| Formula | Symmetry | Case | Method | Remark | Result |
|---|---|---|---|---|---|
| CdCo2S3 | Cc, no. 9 | - | DFT-r2SCAN | - | compression modulus 68 GPa |
| BaNiTiO4 | P1 | - | r2SCAN+U | - | average volume per atom 12.1 Å³ per atom |
| BiSc2O5 | C2/c, no. 15 | - | r2SCAN+rVV10 | - | formation energy per atom -2.82 eV atom⁻¹ |
| Li4SbN3 | Ibca, no. 73 | (0 1 0) surface | DFT-r2SCAN | - | IP 3.12 eV |
| Fe6H | P-4m2, no. 115 | - | DFT-r2SCAN | - | net magnetization 2.22 μ_B/atom |
| PmP2O6Br | C2/m | - | r2SCAN+rVV10 | 4f moments left out | net magnetization 0.00 μ_B/atom |
| MnSb3 | Im-3, no. 204 | - | DFT-r2SCAN | - | maximum local magnetic moment 3.80 μB; volume magnetization μ0M 0.00 T; absolute DOS spin polarization at EF 0.00 %; ferromagnetic stabilization energy relative to the lowest competing magnetic order -16 meV per magnetic atom |
| Ra6Bi2O11 | C2/c | - | DFT-r2SCAN | - | ρ 8.59 g/cm³; formation energy ΔEcp relative to the most competing phases -51 meV atom⁻¹; energy of cohesion 4.53 eV atom⁻¹ |